Computed values

PET-OMAD-S (machine-learned potential) gives Cs2Rb2HgBi2 in R-3m a second-order elastic constant C44 of 2.18 GPa and an isotropic Poisson ratio (VRH) of 0.308.
DFT (r2SCAN) predicts that a neutral Hf vacancy (next to 8 Fe) in Hf3Fe2Ni in P4/mmm (24-atom cell) has an average displacement of first-nearest-neighbor atoms away from the defect site of 0.082 Å and a max. displacement of host atoms of 0.208 Å.
DD-RSH-CAM predicts that substitutional Ti on the Mg site (Ti_{Mg}) (site 1 of 3) in beta-dimagnesium silicate (1 in 8) (remark: doubtful) has a theoretical widest DOS gap near the Fermi level EF of 4.740 eV. As measured, undoped Mg2SiO4 (forsterite, Pnma) has a band gap of 7.8 eV.
hybrid DFT (HSE06) predicts that substitutional Al on the Pb site (Al_{Pb}) (next to 2 S and 4 Se) in Pb7S2Se2Te3 in P-1 (1 in 14) has a theoretical widest DOS gap near the Fermi level EF of 0.990 eV and a theoretical occupied-unoccupied gap of 0.000 eV.